{"formula": "Zr2Ni2Sn", "sg": "Cmmm, No. 65", "case": "under biaxial strain of +1.5% in the (010) plane, other dimensions fixed", "xc": "r2SCAN", "average distance from each atom to its closest neighbor [Å]": 2.582, "shortest Ni–X distance (X in the first shell) [Å]": 2.468, "longest center-to-vertex distance in the Ni coordination polyhedron [Å]": 2.741}
{"formula": "VNb2", "sg": "I4/mmm, No. 139", "case": "fixed VMo2 cell", "xc": "HISS", "DOS within ~0.2 eV of EF [states/eV per atom]": 1.081, "average vF [10⁵ m/s]": 5.183}
{"formula": "Mg2Y2LuIn", "sg": "P-3m1", "case": "-1.5% biaxial strain in the (0001) plane", "xc": "PBEsol", "DOS within ~0.2 eV of EF [states/eV per atom]": 0.835, "E_strain [meV per atom]": 5.028, "avg. in-plane stress (+ = tension) [GPa]": -2.220}
{"formula": "Fe2CoPd", "sg": "Cmmm, No. 65", "xc": "PBEsol", "lowest optical-branch frequency at the BZ center (negative for an imaginary mode) [cm-1]": 112.5}
{"formula": "In2Al2AsSb3", "sg": "P3m1, No. 156", "xc": "HSE06", "calculated band gap [eV]": 0.2}
{"formula": "AgCuSb", "sg": "P4/nmm, No. 129", "xc": "HSE12", "volume [Å³/atom]": 19}
{"formula": "VRuPt2", "sg": "P4/mmm, No. 123", "xc": "PET-OMat-S (machine-learned potential)", "C44 [GPa]": 175.6, "Voigt-Reuss-Hill Poisson ratio ν_VRH": 0.255, "aggregate compressional wave velocity VP [km/s]": 5.368, "shear sound speed (polycrystalline) [km/s]": 3.080, "Debye temperature (elastic) [K]": 418.4}
{"formula": "HfZrHgIn", "sg": "I4/mmm", "case": "at 15 GPa", "xc": "r2SCAN", "lowest optical-branch frequency at the BZ center (negative for an imaginary mode) [cm-1]": 93.89}
{"formula": "nickel oxide", "sg": "P42/mmc, No. 131", "xc": "SevenNet-0 (machine-learned potential)", "lowest optical-branch frequency at the BZ center (negative for an imaginary mode) [cm-1]": -270.6}
{"formula": "L10 NiFe", "sg": "P4/mmm, No. 123", "xc": "HISS", "remark": "doubtful: the cell isn't fully relaxed", "calculated band gap [eV]": 0.0}
{"formula": "InVO2", "sg": "R-3m", "case": "+3% shear strain between [0001] and [1-100]", "xc": "PBEsol+DMFT", "calculated band gap [eV]": 0.0}
{"formula": "CaZnAsF", "sg": "P4/nmm", "xc": "r2SCAN+rVV10", "effective mass of electrons [m0]": 0.24}